Simulation summary

[PBE] Pt3 Sc2 Si2 in Pbam, No. 55, Si_i[0] defect, 28-atom supercell, elemental reference states: ΔEf = 3.0 eV
[PBE] IrPtSi2 in P21/m, neutral Si-on-Ir antisite, 32-atom cell, from the pure elements: ΔEf = 3.0 eV
[vdW-DF-cx] Au4 In7 Sb1 in Amm2, No. 38, v_In[0] defect (site 2 of 5), 24-atom supercell, elemental reference states (remark: doubtful: it includes the strain energy of another functional's geometry): ΔEf = 1.1 eV
[r²SCAN] Pb1 Se4 Sn3 in Pm-3m, No. 221, Pb_Se[0] defect (next to 6 Sn), 32-atom supercell, elemental reference states: ΔEf = 2.0 eV
[PET-OMat-S (machine-learned potential)] HfZrTaSe6, neutral Se vacancy (next to 2 Hf and 1 Ta) in a sheet, 27-atom cell, from the pure elements: ΔEf = 2.8 eV
[PBE] Hf2ZrTiO8 in I-4, neutral Ti-on-Hf antisite (4-fold site), 24-atom cell, from the pure elements (remark: doubtful): ΔEf = 1.6 eV
[r²SCAN] ordered WGe0.25Si1.75 in Amm2, No. 38, v_Si[0] defect (site 4 of 5), 24-atom supercell, elemental reference states: ΔEf = 2.7 eV
[optB86b-vdW] ordered ZrSnS1.5Se2.5 in P1, No. 1, v_Zr[0] defect (next to 2 S and 4 Se), 24-atom supercell, elemental reference states (remark: doubtful: it includes the strain energy of another functional's geometry): ΔEf = 6.7 eV
[LDA] Mg2SnSiN4 in I-4, neutral Sn vacancy, 32-atom cell, from the pure elements: ΔEf = 8.4 eV
[PET-OMAD-S (machine-learned potential)] ordered GeSb2Se1.5Te2.5, v_Te[0] defect (site 1 of 5) in a sheet, 28-atom supercell, elemental reference states: ΔEf = 1.2 eV
[PBE] Al4 Cu1 Ir1 Ru2 in Pmmm, No. 47, v_Ir[0] defect, 32-atom supercell, elemental reference states: ΔEf = 1.9 eV
[PBE] Al1 La1 O3 in Imma, No. 74, H_i[0] defect, 40-atom supercell, elemental reference states: ΔEf = 3.5 eV